DFT results

PBE gives C₂MgMnO₆ [R3̄, #148] a largest atomic spin magnetic moment of 4.526 μ_B. PBE+U gives F₁₂Fe₃GeRb₂ [C2/m, #12] a largest atomic spin magnetic moment of 3.780 μ_B. PBE predicts that Ga₁₆Pd₇V₆ [Fm3̄m, #225] has a largest atomic spin magnetic moment of 1.800 μ_B. PBE predicts that MnNiO₆Ti₂ [R3, #146] (sheared by +1.12% between the [112̄0] and [0001] axes) has a largest atomic spin magnetic moment of 4.225 μ_B, an E_strained − E_unstrained of 0.251 meV per atom and a shear stress of 0.678 GPa. PBEsol gives LaO₆Ti₂Y [P3m1, #156] (with the lattice vectors of LaYSc₂O₆) a largest atomic spin magnetic moment of 0.902 μ_B. PBEsol+U gives Cr3FeO6 [R3] (-3% biaxial strain in the (0001) plane) a largest atomic spin magnetic moment of 3.800 μ_B. PBE+U predicts that EuO₂Sr [P4/mmm, #123] has a largest atomic spin magnetic moment of 6.722 μ_B. B3LYP predicts that C₂CuFeO₆ [R3̄, #148] (-2.25% biaxial strain in (0001), no Poisson relaxation) has a largest atomic spin magnetic moment of 3.916 μ_B.